With SevenNet-0+D3(BJ) (machine-learned potential), we obtain for Cu2Tl2SiGeSe8 (C2) (remark: without LO-TO splitting) a top zone-centre optical mode of 387 cm⁻¹.
With MACE-MPA-0 (machine-learned potential), we obtain for Al3In3P5Sb (P3m1) (remark: without LO-TO splitting) a top zone-centre optical mode of 420 cm⁻¹.
Calculations on GaRh2YGe (P4/nmm) with MACE-MPA-0 (machine-learned potential) (remark: without LO-TO splitting) yield a top zone-centre optical mode of 243 cm⁻¹.
Calculations on CuLaSbS (R-3m) with MACE-MPA-0 (machine-learned potential) (remark: without LO-TO splitting) yield a top zone-centre optical mode of 241 cm⁻¹.
Calculations on PtMnO3 (R-3) with MACE-MPA-0 (machine-learned potential) (remark: without LO-TO splitting) yield a top zone-centre optical mode of 571 cm⁻¹.
With rVV10, we obtain for WHfS2Se2 (P-3m1) (remark: without LO-TO splitting) a top zone-centre optical mode of 331 cm⁻¹.
Calculations on Sn4Pd8CaSr (I422) with SevenNet-0 (machine-learned potential) (remark: without LO-TO splitting) yield a top zone-centre optical mode of 187 cm⁻¹.
Calculations on SnAg2MgSe4 (I-42m) with PET-OMAD-S (machine-learned potential) (remark: without LO-TO splitting) yield a top zone-centre optical mode of 275 cm⁻¹.
Calculations on Cd4Ni3 (R-3m) with MACE-MPA-0 (machine-learned potential) (remark: without LO-TO splitting) yield a top zone-centre optical mode of 236 cm⁻¹.
With MACE-MPA-0 (machine-learned potential), we obtain for TiMoN2 (R-3m) (remark: without LO-TO splitting) a top zone-centre optical mode of 454 cm⁻¹.
Calculations on C5H11NO2 (P21/c) (at 4 GPa) with r2SCAN+D3(BJ) (remark: without LO-TO splitting) yield a top zone-centre optical mode of 3557 cm⁻¹.
With DFT (PBEsol), we obtain for CrW4Nb2Ta (R-3m) (remark: without LO-TO splitting) a top zone-centre optical mode of 261 cm⁻¹.
Calculations on HgPbS2 (P3m1) with DFT (PBEsol) (remark: without LO-TO splitting) yield a top zone-centre optical mode of 296 cm⁻¹.
With DFT (PBEsol), we obtain for Ba3O (Cmme) (remark: without LO-TO splitting) a top zone-centre optical mode of 405 cm⁻¹.
With MACE-MPA-0 (machine-learned potential), we obtain for ZrRu5VN7 (R3m) (remark: without LO-TO splitting) a top zone-centre optical mode of 473 cm⁻¹.
Calculations on Pd5YCaAsP (P4mm) with MACE-MPA-0 (machine-learned potential) (remark: without LO-TO splitting) yield a top zone-centre optical mode of 288 cm⁻¹.